compound  case  theory  remark  result
hydroxylated monoclinic ZrO2(-111), with 4.5 bridging OH per nm²  O atom (bonded to C; one of 5 alike) of intact adsorbed Mo(CO)6, coverage 0.75 per nm²  HSE06 ΔSCF on r²SCAN+rVV10 geometries  not checked against measurements  core-level O 1s binding-energy shift (relative to O bonded to C in gaseous hexacarbonylmolybdenum) -0.53 eV
SiClF3 adsorbed on Si-terminated ZrSi2(021) (axes c < a < b)  -  detailed balance with unit sticking on rev-vdW-DF2  this method missed its lab check on binding energies  log10 of the rate constant for desorption in s⁻¹ at 200 °C 13.6; log10 of the rate constant for desorption in s⁻¹ at 300 °C 13.8; log10 of the rate constant for desorption in s⁻¹ at 400 °C 14.0